DFT results

## amorphous InGaZnO₄, Zn atom (bonded to 4 O; 2.35 Å from the defect) at interstitial H (charge -1; as a hydroxyl; nearest metals Zn at 2.3 Å, Zn at 2.5 Å, Zn at 2.6 Å, In at 2.7 Å and Ga at 3.3 Å)
r2SCAN meta-GGA results
remark: not checked against measurements; a learned potential made the glass; it may ionize in a larger cell; metals trap two of the electrons, and in HSE06 such forms are almost never as stable as charge +1; without the cell's charged background, about 0.2 eV higher per unit of positive charge; with the core hole its sign may differ
Zn 1s XPS binding energy shift (initial-state approximation) referenced to the mean of all Zn sites in the defect-free film: -0.31 eV
initial-state Zn 1s core-level shift (CLS) from the same atom's binding energy in the pristine structure: -0.51 eV